bulk SiGe (F-43m) in which 1.56% of the germanium sites are occupied by vanadium (impurity density 3.7×10²⁰ cm⁻³) (ordered-alloy model without spin-orbit coupling, periodic arrangement of neutral dopant atoms, undoped bulk r2SCAN cell dimensions) was studied in r2SCAN (remark: not checked against measurements), where its band centre of the minority-spin V d states in the conduction band above the VBM equals 1.83 eV, its minority-spin V d conduction-band level bottom above the VBM equals 1.41 eV, its maximum energy of the minority-spin V d level within the conduction band above the VBM equals 2.25 eV, its occupancy of the minority-spin V d resonance in the conduction band equals 0.0 % and its share on V of the minority-spin V d level in the conduction band equals 32 %.